When Hf substituting for Sc in a sheet of Sc2Ge2S5 (25% Hf) is calculated with PBEsol (remark: doubtful), the thickness between the outermost atoms is 12.40 angstrom, the average bond length at the dopant site (6 nearest neighbors) is 2.567 angstrom and the relative variation of the area per atom is -2.414 %.
When a neutral Ge<sub>S</sub> center in a sheet of GeS (32-atom supercell) is calculated with r2SCAN, the thickness between the outermost atoms is 3.080 angstrom, the mean outward relaxation of the nearest neighbours around the defect is 0.118 angstrom and the maximum change in position of a host atom is 0.347 angstrom.
When a neutral V<sub>S</sub> center in a sheet of PtS<sub>2</sub> (supercell of 36 atoms at an in-plane biaxial strain of +2%) is calculated with PBEsol, the thickness between the outermost atoms is 2.355 angstrom, the mean outward relaxation of the nearest neighbours around the defect is -0.013 angstrom and the maximum change in position of a host atom is 0.049 angstrom.
We ran PBE on a neutral V<sub>Te</sub> center (site 1 of 4) in a sheet of Sb<sub>3</sub>GaSe<sub>2</sub>Te<sub>4</sub> (20-atom supercell) and found that its thickness between the outermost atoms is 7.436 angstrom, its mean outward relaxation of the nearest neighbours around the defect is 0.227 angstrom and its maximum change in position of a host atom is 0.462 angstrom.
We ran PBEsol on In substituting for Sn in a sheet of SnO (5.56% In) and found that its thickness between the outermost atoms is 2.374 angstrom, its average bond length at the dopant site (4 nearest neighbors) is 2.211 angstrom and its relative variation of the area per atom is 0.507 %.
When a (10-10)-oriented film of MgSr<sub>2</sub>H<sub>6</sub> (about 9 Å thick, orientation given in the ordered crystal's axes, with chlorine in place of the outermost hydrogen) is calculated with PBEsol, the thickness between the outermost atoms is 9.391 angstrom and the distance from a substituted site to the nearest host atom in the film is 2.581 angstrom.
We ran PBEsol on Al substituting for Sn in a sheet of NbSnS4 (25% Al) and found that its thickness between the outermost atoms is 3.032 angstrom, its average bond length at the dopant site (6 nearest neighbors) is 2.433 angstrom and its relative variation of the area per atom is -2.093 %.
When a Sb<sub>Te</sub> center in a sheet of WTe<sub>2</sub> (biaxial strain ε<sub>∥</sub> = +1%, Sb doping level 7.14%) is calculated with PBEsol, the thickness between the outermost atoms is 3.813 angstrom, the average bond length at the dopant site (3 nearest neighbors) is 2.765 angstrom and the relative variation of the area per atom is 0.000 %.
When a two-dimensional structure of brucite-type H<sub>2</sub>NiO<sub>2</sub> (1 ML) is calculated with rev-vdW-DF2, the thickness between the outermost atoms is 3.954 angstrom and the lattice parameter a is 3.113 angstrom.
When a neutral Se vacancy in a sheet of WSSe (36-atom cell) is calculated with r2SCAN, the thickness between the outermost atoms is 3.396 angstrom, the mean outward relaxation of the nearest neighbours around the defect is -0.045 angstrom and the maximum change in position of a host atom is 0.146 angstrom.
We ran PBEsol on an Al<sub>Ge</sub> center in a sheet of SnGeS<sub>4</sub> (16.7% Al doping) and found that its thickness between the outermost atoms is 2.936 angstrom, its average bond length at the dopant site (6 nearest neighbors) is 2.450 angstrom and its relative variation of the area per atom is -0.546 %.
When a neutral V<sub>Sn</sub> center in a sheet of BiSnSbS<sub>4</sub> (28-atom supercell) is calculated with PBEsol, the thickness between the outermost atoms is 9.568 angstrom, the mean outward relaxation of the nearest neighbours around the defect is -0.004 angstrom and the maximum change in position of a host atom is 0.252 angstrom.